MoCuAl<sub>4</sub> [P4/mmm, tetragonal], Fe incorporated on the Cu sublattice (FeCu), site fraction 1/4 by r²SCAN -> ΔE<sub>sub</sub> 0.97 eV
Ta<sub>6</sub>Nb<sub>5</sub> [C2/m, monoclinic], (100) slab, 17.6 Å slab by HISS (remark: doubtful: it includes the strain energy of another functional's geometry) -> surface energy σ 2.79 J m-2
Ra<sub>2</sub>Sn [Fm-3m, cubic] by HSE06 -> calculated E<sub>gap</sub> 0.22 eV
tetragonal PbTiO3 [P4mm], Sb substituting for Ti, 1 in 8 by r²SCAN (remark: doubtful) -> net spin magnetisation per cell 0.111 Bohr magnetons, highest spin moment of any atom 0.038 Bohr magnetons